Calculated properties

- copper iron vanadium oxide Cu3Fe4V6O24 (space group P1, triclinic): r2SCAN+U bulk over shear modulus 2.25, longitudinal sound speed 6.34 km/s, transverse sound speed 3.35 km/s, mean sound speed 3.75 km/s, Debye temperature 482 K, minimum lattice thermal conductivity 1.4 W/(m K)
- Mn4CrS8 (space group R-3m): r²SCAN resistivity times mean free path along worst axis 38.2 ×10⁻¹⁶ Ω m², spin polarisation of current 94 %
- NaZn2(SO3)2(OH)·H2O (space group P-1, triclinic): r2SCAN+rVV10 electrons per atom (filled shells, Zn 3d) 10, band centre from the valence band top (filled shells, Zn 3d) -4.42 eV, electrons per atom (filled shells, H 1s) 0.3, band centre from the valence band top (filled shells, H 1s) -7.52 eV, electrons per atom (filled shells, S 3p) 2.1, band centre from the valence band top (filled shells, S 3p) -5.31 eV
- Sr8Mg (space group I4/mmm): r²SCAN states at the Fermi level per eV per atom of its element (Sr 4d) 0.90
- Au10ZnIn6 intermetallic (space group C2/m, monoclinic): r²SCAN field gradient Vzz (Zn) 8.25 ×10²¹ V/m², field gradient's asymmetry (Zn) 0.75, quadrupole coupling size (Zn) 24.3 MHz, highest NQR line (Zn) 6.71 MHz
- scheelite-type holmium chromate: r2SCAN+U (remark: 4f levels left out) energy above hull 10 meV/atom, density 6.74 g/cm³, net moment without 4f moments 0.00 μB per formula unit
- LaPd4Zn2Al intermetallic (space group R-3m, rhombohedral): r²SCAN quadrupole coupling size (Zn) 10.5 MHz, highest NQR line (Zn) 3.15 MHz, field gradient Vzz (Al) 0.25 ×10²¹ V/m², field gradient's asymmetry (Al) 0.00, quadrupole coupling size (Al) 0.870 MHz, highest NQR line (Al) 0.261 MHz
- Sr2CaSbN (space group P4/mmm, tetragonal): r2SCAN+rVV10 bulk modulus 55 GPa